First-principles data

According to ωB97M-V//ωB97X-D3(BJ), the reaction of WOCl4 with PH3 to form WO(PH2)Cl3 and HCl in the gas phase (remark: this method missed its lab check on activation energies) has a H(TS) − H(separated reactants) at 298 K on the singlet (S = 0) surface of 71.3 kJ/mol.
According to CCSD(T)//ωB97X-D3(BJ), the reaction of Ta(NH2)2Br3 with NH3 to form Ta(NH2)3Br2 and HBr in the gas phase (remark: the same calculation in ωB97M-V missed its lab check on transition metals' reaction enthalpies) has a ΔrH(298 K) of 51.1 kJ/mol.
According to PBEsol ΔSCF on r²SCAN+rVV10 geometries, a C atom (in C4H12NSi; bonded to N and 3 C) of the adsorbed product of the step O-H* + SiH2(NHtBu)2 → O-SiH2(NHtBu)* + tBuNH2 on amorphous SiO2 surface at a coverage of 4.1 OH per nm² (adsorbed at a surface density of 0.69 × 10¹⁴ per cm²) (remark: not checked against measurements; one small patch, and a learned potential made the glass; the surface is metastable, as it has a lower form; the product may have lower forms) has a core-level C 1s binding-energy shift (relative to C bonded to N and 3 C in gaseous SiH2(NHtBu)2) of 0.14 eV.
At the transition-state theory on r²SCAN+rVV10 level, the reaction Si-O + H2O → Si-OH + H-O of one molecule with one Si-O bond in amorphous TiSi2O6 (at one 1.61 Å bond picked as typical, with the attacked Si bonded to 4 O, and the leaving O to 2 Si at an angle of 134° to the bond) (remark: not checked against measurements; a learned potential made the glass; other bonds change too; the search is unsure in glasses with a metal; includes the molecule's move from another atom, where it may react more easily; rough, as the saddle's unstable mode wasn't resolved; the attacked bond doesn't fully break; no tunnelling or back reaction) shows a log10 of the rate constant in s⁻¹ from the pre-reaction complex at 400 °C of -3.1 and a log10 of the rate constant in s⁻¹ from the pre-reaction complex at 900 °C of 3.6.
At the ωB97X-D3(BJ) level, gaseous RhH(GeH3)Cl(PF3) shows a magnitude of the dipole moment of 2.93 D.
At the HSE06 ΔSCF on r²SCAN+rVV10 geometries level, a C atom (bonded to 2 H and C, and to Al of the surface) of intact adsorbed AlEt3 on bare AlN(10-10) (coverage 1.08 per nm²) (remark: its lab check passed, but had no case like this; partly dissociated, with a bond stretched by over 18%; at best metastable, as a reacted form is lower) shows a C 1s core ionization energy (relative to the vacuum level of the surface with no adsorbate, calibrated using one experimental peak) of 289.24 eV.
At the DD-r²SCAN level, the (Ga_Zr–N_O) defect complex in monoclinic O2Zr (most stable geometry for each charge state) (remark: the supercell may bias an open shell's anisotropy; not checked against measurements) shows a slope of defect formation energy vs. (001) biaxial tensile strain, charge state +3, Fermi level at VBM of -65 meV/% and a strain derivative of the defect formation energy under uniaxial tension along [100], charge state +3, Fermi level at the VBM of 11 meV/%.
According to rev-vdW-DF2, the band of the bend of CH bonded to two C and Ru (mixed with the C-C stretch of CH bonded to two C and Ru; the 3rd highest in wavenumber of 4 such; 3 modes per cell) at the reacting site after the step N-H* + Ru(EtCp)(dmpd) → N-Ru(EtCp)* + Hdmpd (dmpd = 2,4-dimethylpentadienyl) on (0001) surface of β-Si3N4 bearing 6.0 NH2 and 6.0 NH per square nanometer (A_cell = 1.5 nm²) (remark: not checked against measurements; the product may have lower forms) has an out-of-plane IR intensity per cell of 4.8 km/mol.
At the r²SCAN molecular dynamics level, the Si knock-on in CSi (P6_3mc, hexagonal) (4H polytype, struck atom on one of the polytype's inequivalent sites, 4-fold coordinated by C, 192 atoms in the cell, 0 K, knock-on direction roughly 3° from [11-20], 37° away from a bond, line passing 0.2 Å from the Si atom 3.1 Å ahead) shows a peak kinetic energy of the most energetic secondary recoil for a primary recoil of 11.9 eV of 2.2 eV, a peak kinetic energy of the most energetic secondary recoil for a primary recoil of 14.3 eV of 2.5 eV, a peak kinetic energy of the most energetic secondary recoil for a primary recoil of 17.2 eV of 3.2 eV, a peak kinetic energy of the most energetic secondary recoil for a primary recoil of 20.6 eV of 3.9 eV, a peak kinetic energy of the most energetic secondary recoil for a primary recoil of 24.8 eV of 4.9 eV and a peak kinetic energy of the most energetic secondary recoil for a primary recoil of 29.7 eV of 5.9 eV.
At the r2SCAN level, a Ge dangling bond bonded to two O atoms and one Ge atom near the interface between GeO2 and Ge(001) in model 2 (1.1 Å into the amorphous GeO2 from interface 1, total charge 0, reaction: Ge-H → bare Ge + H on a nearby anion) (remark: one path at one site in one model; the products have a lower arrangement; not checked against measurements) shows an Ea,rev of 0.08 eV and a reaction energy of 0.98 eV.
At the LDA level, a bilayer of ZrSSe (S-Zr-Se from the bottom) on GaSe sliding from AbbA BaC to AbbA CbA stacking (stacking notation starts at the bottom, capitals mark anions, common in-plane lattice imposed on the layers) (remark: not checked against measurements) shows a lattice constant of 3.683 angstrom, a change in the electrostatic potential rise from the vacuum below to the vacuum above of 21.0 mV, a switchable 2D polarization (half the absolute change in out-of-plane dipole moment per unit area) of 0.093 pC/m, a barrier to slide out of AbbA CbA stacking of 27.42 meV per unit cell, a sliding barrier per area (out of AbbA CbA stacking) of 2.334 meV/Å² and a barrier for layer sliding away from the AbbA BaC registry of 4.68 meV per unit cell.
According to LAK on r²SCAN geometries, heavily doped InGaZnO4 (R3m) in which 3.1×10²¹ titanium atoms per cm³ replace 25% of the zinc atoms (ordered uncharged dopants of point symmetry m, crystal with separate gallium and zinc layers, r2SCAN-optimized lattice of the undoped material, spin-orbit effects ignored) (remark: not checked against measurements; another form is close in energy, and other methods may prefer it; the valence band edge is ill-defined) has an energy of the lowest majority-spin VBM-derived level relative to the undoped VBM of -2.052 eV, a spectral weight of the lowest level of the split valence band edge (majority spin) of 8 %, a dopant-induced shift ΔE of the second-lowest sublevel of the majority-spin valence-band edge of -1.037 eV, a majority-spin spectral weight of the second-lowest level of the split valence band edge of 12 %, a change in energy on doping of the third-lowest level split from the valence band edge, majority spin of -0.890 eV and a majority-spin spectral weight of the third-lowest split valence-band-edge level of 10 %.
At the r2SCAN level, Zn substituting for Ta at the (112) coherent twin boundary in Ta (Im-3m, cubic) (after a lateral shift from the ideal structure) shows a Bader charge of Zn at the site nearest the fault plane of -0.59 e, a nearest-neighbour distance of Zn at the site closest to the fault plane of 2.824 angstrom, a net atomic charge of Zn from Bader analysis, far from the fault of -0.62 e, a nearest-neighbor distance of Zn far from the fault of 2.862 angstrom and a V_rel (far from the fault) of -3.3 Å3.
At the RPBE on rescaled r²SCAN geometries level, Cl_i in Hf (P6_3/mmc, hexagonal) (HCl and H2 partial pressures of 1 bar each, compound formation neglected) (remark: not checked against measurements) shows a log10 of the equilibrium concentration of dissolved Cl in atoms per host atom at 100 °C of -17.1, a log10 of the equilibrium concentration of dissolved Cl in atoms per host atom at 400 °C of -11.9 and a log10 of the equilibrium concentration of dissolved Cl in atoms per host atom at 800 °C of -9.4.
According to r²SCAN on HSE06 geometries, a technetium dopant on a gallium site in InGaZnO4 (P2/m, No. 10) (Ga and Zn ordered in rows, charge 0, spin 2, about Cs symmetry, nucleus: Zn with 4 O at 1.97 to 2.03 Å, 3.14 Å from the atom with the most spin, mean of 2 alike) (remark: the isotropic part lacks core polarization) has an a_iso(⁶⁷Zn) of 3.25 MHz and an axial hyperfine parameter b(⁶⁷Zn) (where A∥ = a + 2b) of 0.15 MHz.
At the DD-r²SCAN level, the (Se_As–H_i) defect complex in AsGa (total magnetization (μB): 0 for q = +2, 1 for q = +1, metastable minimum for q = +1) (remark: one charge is never the lowest (negative U); the pair isn't bound at some charges; such values missed their lab check) shows an emission bandwidth at 0 K for hole capture by a center of charge +1 of 0.20 eV.